Calculated properties

Crystal  Symmetry  System  Theory  Result
NbV2Ga2  P4/mbm  neutral Ga vacancy, 30-atom cell  HSE  density of states within about 0.4 eV of the Fermi energy 0.514 states/eV per atom
CaCuBN  P4/nmm, No. 129  neutral missing B atom, supercell of 32 atoms  r2SCAN+D3(BJ)  density of states within about 0.4 eV of the Fermi energy 0.248 states/eV per atom
Ba₆PN₂  P-1, No. 2  -  MS-PBEl  density of states within about 0.4 eV of the Fermi energy 0.507 states/eV per atom
ScPd₆Sb  P4/mmm, No. 123  Ge incorporated on the Sb sublattice, 1/4 substitution  GGA-PBEsol  density of states within about 0.4 eV of the Fermi energy 0.435 states/eV per atom
Sr₂Cu₄ZnSi₃  C222, No. 21  Ga incorporated on the Si sublattice (4-fold site), 1/9 substitution  HSE  density of states within about 0.4 eV of the Fermi energy 0.315 states/eV per atom
Mn₂Zn₅Ga  Pbam, No. 55  neutral H interstitial, supercell of 32 atoms  GGA-PBEsol  density of states within about 0.4 eV of the Fermi energy 0.427 states/eV per atom; spin polarisation in the vicinity of the Fermi level -6.48 %; total magnetization of the cell 19.54 μB; largest local spin magnetic moment μ_spin 2.698 μB
ZrNbGa  I4/mmm, No. 139  Zn incorporated on the Ga sublattice, 1/10 substitution  r2SCAN+SOC  density of states within about 0.4 eV of the Fermi energy 0.769 states/eV per atom
Ca2Cu4PtGe3  C222  -  r²SCAN  density of states within about 0.4 eV of the Fermi energy 0.368 states/eV per atom
Ba₂In₇Al  C222, No. 21  Pb incorporated on the In sublattice (site 1 of 5), 1/21 substitution  HSE  density of states within about 0.4 eV of the Fermi energy 0.259 states/eV per atom
Sn₂Si₅C₆Ge  R3m, No. 160  B incorporated on the C sublattice (site 4 of 6), 1/18 substitution  BEEF-vdW  density of states within about 0.4 eV of the Fermi energy 0.057 states/eV per atom
Mn6CN2  P-31m  P substituting for N, 1 in 6  r²SCAN  density of states within about 0.4 eV of the Fermi energy 0.525 states/eV per atom; spin polarisation in the vicinity of the Fermi level -15.14 %; total magnetization of the cell 47.32 μB; largest local spin magnetic moment μ_spin 2.784 μB
Y₄GaAsS₂  P2/m, No. 10  -  LDA  density of states within about 0.4 eV of the Fermi energy 0.347 states/eV per atom
MgRuAs  Pnma, No. 62  neutral O interstitial, supercell of 24 atoms  r²SCAN  density of states within about 0.4 eV of the Fermi energy 0.394 states/eV per atom
TaNb2Ge2  P4/mbm  -  MS0  density of states within about 0.4 eV of the Fermi energy 0.521 states/eV per atom
Ca₂Pt₇GaSi₃  I-4m2, No. 119  La incorporated on the Ca sublattice, 1/4 substitution  GGA-PBEsol  density of states within about 0.4 eV of the Fermi energy 0.338 states/eV per atom
SnGe₄Si  Pm, No. 6  Pb incorporated on the Sn sublattice (next to 3 Ge and 1 Si), 1/4 substitution  HSE  density of states within about 0.4 eV of the Fermi energy 0.028 states/eV per atom